Simulation summary

According to HSE, Ge on Si's site next to S on O's site in α-quartz SiO2 (space group P3221) (charge -1, spin 1/2, about C1 symmetry, nucleus: Ge with 3 O at 1.81 to 1.84 Å and 1 S at 2.39 Å, part of the defect and with the most spin) (remark: a lower, rearranged state exists; the sign means little, as η is near 1) has a quadrupole coupling eQVzz/h of ⁷³Ge of 39.2 MHz and a field-gradient asymmetry η of 0.90.